Sr4Ti3O10 (Ruddlesden-Popper), epitaxial (001) film, +0.5% in-plane biaxial strain, I4/mmm symmetry by r2SCAN+rVV10 (remark: not checked against measurements) => normalised weight w_O at the valence band edge 0.98, Ti-projected weight of the conduction band edge 0.95
NH2/NH-terminated amorphous Si3N4 (4.3 NH2/nm², 4.3 NH/nm²), reaction C2H2N3* + H2 → triazole + H* at a full inhibitor layer of 1,2,4-triazole (bound by triazole + NH2* → C2H2N3* + NH3; 3.4 per nm²), supercell area of 1.16 nm² by ωB97M-V//r2SCAN+rVV10 (remark: r2SCAN+rVV10 missed its lab check on layers' densities and losses; its edge-sharing tetrahedra may be unusually reactive; one patch of a glass that a learned potential made; the slab has a lower form) => energy barrier with respect to the adsorbed state 3.35 eV, energy of the transition state with respect to the separated reactants 3.21 eV, net reaction energy with reactants and products at infinite separation 0.93 eV